Computed values

α-cristobalite SiO2(101) with 4.9 single silanols per nm², reaction O-Hf(MeCp)2(OMe)* + H2O + H2O → O-Hf(MeCp)2(OH)* + MeOH + H2O (co-reactant's ligand exchange; following O-H* + Hf(MeCp)2Me(OMe) → O-Hf(MeCp)2(OMe)* + CH4; the grafted Hf is bonded to one O of the surface), 1.63 nm² cell; rev-vdW-DF2//r2SCAN+rVV10 (remark: not checked against measurements); E$_{coads}$ of both molecules before reaction, negative = bound -1.15 eV; energy of the separated products relative to the separated reactants 0.32 eV; reaction energy ΔE, separated reactants → separated products, at the most favorable site found -0.07 eV; reaction energy from separated reactants to adsorbed products, before desorption -0.40 eV; total desorption energy of the two gaseous products 0.72 eV